{"compound": "SnCdBr6", "space_group": "R-3", "method": "PBEsol", "volume [Å³/atom]": 29.1}
{"compound": "ScPd2Al3", "space_group": "P6/mmm", "method": "HSE03", "volume [Å³/atom]": 16.7}